an additional Br atom in a-Ta₂N (in one cell, at the highest saddle of the easiest endless path, with nearby atoms Ta 2.53, Ta 2.59, Ta 2.61, Ta 2.64, Ta 2.72, Ta 2.78, Ta 2.84 Å away, without zero-point energy) was studied in RPBE on rescaled r2SCAN geometries (remark: not checked against measurements; a cell of the glass isn't fully settled; the settled glass's own saddles weren't calculated, which makes the barrier unsure; for H in metallic glasses such barriers are mostly above the measured ones; a learned potential made the glass), where its activation energy of permeation (per atom, from Br2 gas) equals 3.99 eV.